cubic Zn$_{4}$Se$_{3}$S (P$\bar{4}$3m); GLLB-SC; calculated band-gap energy: 2.62 eV
tetragonal ZnCdS$_{2}$ (P$\bar{4}$m2), pressure: 0.5 GPa; HSE06@PBE; calculated band-gap energy: 2.54 eV